Calculated properties

r²SCAN gives orthorhombic ZrRhP (space group Pnma) a G-modulus of 109 GPa and an elastic modulus (E) of 278 GPa. GGA-PBEsol gives tetragonal Nb2OsB2 (space group P4/mnc) a G-modulus of 167 GPa and an elastic modulus (E) of 423 GPa. r²SCAN gives hexagonal ScAlCO (space group P6_3mc) a G-modulus of 128 GPa and an elastic modulus (E) of 312 GPa. r²SCAN gives monoclinic YNb3O9 (space group C2/c) a G-modulus of 12 GPa and an elastic modulus (E) of 29 GPa. r²SCAN predicts that orthorhombic Cu3Ga (space group Pmmn) has a G-modulus of 48 GPa and an elastic modulus (E) of 130 GPa. r2SCAN+rVV10 predicts that La3AgSiS7 (space group P63) has a G-modulus of 36 GPa and an elastic modulus (E) of 91 GPa. r²SCAN gives orthorhombic Ni5Al6 (space group Immm) a G-modulus of 83 GPa and an elastic modulus (E) of 213 GPa. r²SCAN predicts that La8Zn7C8Bi (space group Cm) has a G-modulus of 25 GPa and an elastic modulus (E) of 67 GPa. r²SCAN gives orthorhombic Sc3ZnO (space group Cmcm) a G-modulus of 66 GPa and an elastic modulus (E) of 164 GPa. r²SCAN predicts that orthorhombic CuAuS (space group Cmme) has a G-modulus of 3 GPa and an elastic modulus (E) of 8 GPa. r²SCAN predicts that cubic Mg2Ge3O8 (space group P4_332) has a G-modulus of 63 GPa and an elastic modulus (E) of 167 GPa. r2SCAN+rVV10 predicts that tetragonal SrPb3S4 (space group P4/mmm) has a G-modulus of 32 GPa and an elastic modulus (E) of 81 GPa. r²SCAN gives orthorhombic Pd3Te2 (space group Cmcm) a G-modulus of 27 GPa and an elastic modulus (E) of 76 GPa. r2SCAN+rVV10 predicts that orthorhombic Ca2Pd2Bi (space group Immm) has a G-modulus of 25 GPa and an elastic modulus (E) of 66 GPa. r²SCAN predicts that orthorhombic Mo16Ni31Ir (space group Fmm2) has a G-modulus of 103 GPa and an elastic modulus (E) of 273 GPa. r²SCAN predicts that cubic Ta2MoOs (space group Fm-3m) has a G-modulus of 144 GPa and an elastic modulus (E) of 369 GPa.